## PtPd2Ga [P4/mmm]
r²SCAN results
E_form: -0.5 eV atom⁻¹